DFT results

compound  system  theory  remark  luminescence band maximum for radiative capture of a hole by the defect with charge 0 [eV]
zinc-blende Ge0.5Si0.5  Co in an interstitial position (Co_i)  r2SCAN with HSE06 band edges  a lower state may be missing; a charge may not be stable; such peaks were too low in GaN  0.68